DFT results

At the optPBE-vdW level, the (10-11) surface of Rh2Co3 (R-3m) (11.2 Å film) shows an electronic density of states near the Fermi level (within about 0.2 eV) of 1.450 states/eV per atom, a degree of spin polarisation around E_F of -33.10 % and a max. atomic spin moment m_s of 1.877 μB. According to r²SCAN-L, a mercury-on-gallium substitution (Hg_Ga) in Ga₂MnWO₈ (Cmmm, #65) (sublattice concentration 1/8) (remark: doubtful) has a net spin magnetization integrated over the cell of 11 μB. At the PBEsol level, SnSi₇Ge₈ (P3m1, #156) shows a formation energy from the elements of 0.05 eV per atom. According to r²SCAN, potassium trifluorostannate(II) (R3̄, #148) has a calculated largest E_g near the Fermi energy of 4.100 eV and a calculated E_LUMO − E_HOMO of 4.100 eV. At the WC level, InTe (I4/mcm) (remark: doubtful: it includes the strain energy of another functional's geometry) shows a formation energy from the elements of -0.27 eV per atom. When it is measured, the formation enthalpy is -17.2 kcal/mol (298 K). According to MN15-L, a neutral Mo vacancy (site 1 of 2) in Cr3WMo2C6 (P3m1) (48-atom cell) has an electronic density of states near the Fermi level (within about 0.4 eV) of 0.307 states/eV per atom. According to r²SCAN, a neutral Ag vacancy in AgGaGeSe4 (I-4) (56-atom cell, from the pure elements) has a defect formation energy of 1.26 eV. According to r²SCAN, a film, in (010) orientation, of Ca₂PtP (~9 Å thick, indexed on the ordered crystal's axes, outermost Ca replaced by Ba) has an electron work function of 2.51 eV. According to r²SCAN, Au5Ag2Zn5 (C2/m) has a unit cell dimension a of 12.05 Å, a b lattice parameter of 3.808 Å and a lattice parameter c of 9.391 Å. According to PBEsol, neutral antisite cobalt on the zinc sublattice (Co_Zn) in Sc₄CoZnGa₂ (R3̄m, #166) (32-atom supercell, elemental reference states) has a defect formation energy of 0.38 eV. According to r²SCAN, an arsenic-on-copper substitution (As_Cu) in NiAs-type SnCu (sublattice concentration 1/16) has an electronic density of states near the Fermi level (within about 0.4 eV) of 0.342 states/eV per atom. According to r²SCAN, a palladium-on-gold substitution (Pd_Au) in ZrAuAl₂ (P4/mmm, #123) (sublattice concentration 1/8) has a substitution energy of -0.30 eV. At the HSE06 level, a tin-on-magnesium substitution (Sn_Mg) in CaMgIn (P4/nmm, #129) (sublattice concentration 1/16) shows an electronic density of states near the Fermi level (within about 0.4 eV) of 0.376 states/eV per atom. At the r²SCAN+SOC level, Sc₃Pd₁₂Sb (P4/mmm, #123) shows an electronic density of states near the Fermi level (within about 0.4 eV) of 0.496 states/eV per atom. At the TASK level, the (100) ScAu₃ surface (Pmmn, #59) (film thickness 7.2 Å) shows an electron work function of 3.90 eV. At the PET-MAD-S 1.6 (machine-learned potential) level, Sc₆Bi₃Te₂S (C2/m, #12) shows an incompressibility of 62 GPa.